First-principles data

Zr substituting for Sc in B2 ScRu [Pm-3m] (1 in 16) was studied in PET-OMat-S (machine-learned potential), where its substitution energy equals -0.6 eV.
Within r²SCAN, InRu4Sc5(110) surface [P4/mmm] (4.5 Å slab) is found to have a mean distance to the nearest neighbour of 2.621 Å, a distance between the film's outermost nuclei of 3.400 Å and a shortest distance between two atoms of 2.488 Å.
A neutral Mg interstitial in MgPb2SnS4 [P-1] (32-atom cell, from the pure elements) was studied in HSE (remark: doubtful: it includes the strain energy of another functional's geometry), where its formation energy equals 1.1 eV.
ZrTl2Br6(001) surface [C2/m] (12.2 Å slab) was studied in HSE, where its ionization energy equals 7.3 eV.
A neutral Y vacancy (V_Y) (next to 3 P and 3 Te) in ZnY8P3Te4 [R-3m] (pure-element reservoirs, 32-atom supercell) was studied in r²SCAN, where its formation energy equals 3.4 eV.
Cd3Zn5S2Se4Te2 [Cm] was studied in r²SCAN, where its mean electron effective mass equals 0.13 m_e.
A Lu-for-Ba substitution (Lu_Ba) in RuLaBa2O6 [P-1] (dopant: Lu, 25%) was studied in HSE (remark: not the ground state; doubtful), where its calculated widest gap near the Fermi level equals 1.312 eV.
A Ta-for-Hf substitution (Ta_Hf) in AlIr2HfSr [I-4m2] (site fraction 1/5) was studied in PET-MAD-S 1.6 (machine-learned potential), where its substitution energy equals 0.4 eV.
The (11-20) surface of Rb2O [R-3m] (4.2 Å film) was studied in AM05 (remark: doubtful: the cells may differ in a second way, such as a distortion that only some of them made, so their differences needn't come from the stated change), where its ionization energy equals 1.1 eV.
Within GGA-PBEsol, GaFrS2(001) surface [C2/c] (10.9 Å slab) is found to have a surface energy of 0.4 J/m2.
GaBiSe3(010) surface [P2_1/m] (3.9 Å slab) was studied in r²SCAN, where its calculated smallest direct gap equals 2.505 eV.
Within r²SCAN, SnSc4S3 [Cmmm] is found to have a lattice constant a of 7.708 Å, a lattice constant b of 10.82 Å, a lattice constant c of 3.757 Å, a density of 4.181 g/cm³, a mean distance to the nearest neighbour of 2.645 Å and a mean distance from S to its 6 nearest neighbours of 2.664 Å.
NbTa2 [P-3m1] was studied in LDA (VWN), where its density of states within about 0.2 eV of the Fermi level equals 1.310 states/eV per atom and its mean Fermi velocity equals 3.762 10⁵ m/s.
Within HISS, Pd5Ge(110) surface [C2/m] (13.3 Å slab) (remark: doubtful: it includes the strain energy of another functional's geometry) is found to have a surface energy of 1.3 J/m2.
Al2PrSi2(10-11) surface [P-3m1] (6.4 Å slab) was studied in BEEF-vdW (remark: doubtful: it includes the strain energy of another functional's geometry), where its surface energy equals 0.9 J/m2.
Within r²SCAN, a neutral Ti vacancy (V_Ti) in Ti3N [P6_322] (24 atoms per supercell) is found to have a mean outward shift of the defect site's first shell of neighbours of 0.013 Å and a largest shift of a host atom of 0.114 Å.